DFT results

formula & space group & system & theory & remark & relaxed ΔW$_{sep}$ per H atom (bulk-to-surface E$_{seg}$, negative if embrittling) [eV] & relative shift of the relaxed separation work from the pure-crystal value [%] & relaxed work of separation W$_{sep}$ (both surfaces combined) [J/m2] \\
\hline
Al2O3 & R-3c & cleavage through a sheet of interstitial H in the (01-12) plane, corundum-type structure, 2.05 H per nm² or 1 per 2 primitive cells of the plane, neutral cell, cut between atomic planes 1.35 Å apart, with O outermost on both sides & DFT-r2SCAN & not checked against measurements; may depend on the slab's thickness & -2.09 & -17.4 & 3.25 \\
GaN (gallium(III) nitride) & P6$_{3}$mc & decohesion at a (10-10) layer of interstitial hydrogen atoms, wurtzite structure, 3.02 H per nm² or 1 per 2 primitive cells of the plane, neutral cell, cut between atomic planes 1.84 Å apart, with Ga and N outermost on both sides & PBEsol on rescaled r2SCAN geometries & not checked against measurements & -3.20 & -43.7 & 1.997 \\